DFT results

compound & system & theory & remark & result \\
\hline
decomposition CH$_3$NCH$_2$* → CH$_2$NCH$_2$* + H* over Ni-terminated δ-Ni$_2$Si(100), indexed with b < a < c & - & r²SCAN+rVV10//rev-vdW-DF2 & not checked against measurements & reaction energy relative to isolated adsorbed species, without coadsorbate interactions 0.32 eV \\
amorphous TiO$_2$ with 4.1 OH per 100 Å² of surface & reaction [C6H6N]* + MoO2Cl2 → Cl* + [C6H6N]MoO2Cl at a full inhibitor layer of aniline (bound by aniline + OH* → C6H6N* + H2O; 2.7 per nm²), slab cell with a surface area of 1.46 nm² & rev-vdW-DF2//r²SCAN+rVV10 & not checked against measurements; one patch of a glass that a learned potential made & ΔE$_{rxn}$ (separated reactants → adsorbed products) -0.86 eV; E(separated products) − E(separated reactants) -0.14 eV \\
*SiHF$_2$ → *SiHF + *F on CoSi$_2$(111) (Si-terminated) & - & r²SCAN+rVV10//rev-vdW-DF2 & not checked against measurements & reaction energy relative to isolated adsorbed species, without coadsorbate interactions 0.18 eV \\
native copper oxide modeled as Cu$_2$O(100) with 5.6 bridging OH nm⁻² & reaction Ru(EtCp)2 → Ru(EtCp)* + EtCp* (Ru(EtCp)2 = bis(ethylcyclopentadienyl)ruthenium), slab cell with a surface area of 1.43 nm² & optB88-vdW//r²SCAN+rVV10 & not checked against measurements & ΔE$_{rxn}$ (separated reactants → adsorbed products) 1.62 eV \\
*SiI(CH$_3$)$_3$ → *Si(CH$_3$)$_3$ + *I over Mo(110) & - & r²SCAN+rVV10//rev-vdW-DF2 & not checked against measurements & reaction energy relative to isolated adsorbed species, without coadsorbate interactions -2.03 eV \\
the reaction COH* → OH* + C* on Co/Si-terminated CoSi(100) & - & r²SCAN+rVV10//rev-vdW-DF2 & not checked against measurements; the surface itself rearranges; the energy of spin polarization is rev-vdW-DF2's; the slab's lower magnetic state isn't used & reaction energy relative to isolated adsorbed species, without coadsorbate interactions -0.53 eV \\
amorphous HfO2 with 6.7 OH per nm² & reaction O-H* + Mo(C6H6)2 → O-Mo(C6H6)(C6H6·H)*, 1.19 nm² cell & ωB97M-V//r²SCAN+rVV10 & not checked against measurements; a structure isn't fully relaxed; one patch of a glass that a learned potential made & ΔE$_{rxn}$ (separated reactants → adsorbed products) 0.10 eV \\
amorphous Al$_2$O$_3$ with 7.2 OH per 100 Å² of surface & reaction GeH4 → GeH3* + H*, slab cell with a surface area of 1.11 nm² & rev-vdW-DF2//r²SCAN+rVV10 & not checked against measurements; one patch of a glass that a learned potential made; the slab has a lower form & ΔE$_{rxn}$ (separated reactants → adsorbed products) 0.74 eV \\